Simulation summary

Compound; Space group; Case; Theory; Remark; Result
Rb2SnAs2; Ibam; -; r2SCAN; -; hole mass (harmonic mean over directions) 1.162 m_e
theta-aluminium oxide; -; -1.6% biaxial strain in the (001) plane; PBEsol; -; "hole mass (harmonic mean over directions) 4.214 m_e; energy relative to the unstrained cell 5.746 meV/atom; mean in-plane stress, positive in tension -5.915 GPa"
ordered WSe0.25Te1.75; P3m1; -3% uniaxial strain along [1-100]; revTPSS; -; hole mass (harmonic mean over directions) 0.635 m_e
Ca2TiMnO6; Fm-3m; -; r2SCAN; not the ground state; "hole mass (harmonic mean over directions) 1.109 m_e; largest spin moment on one atom 2.693 μB"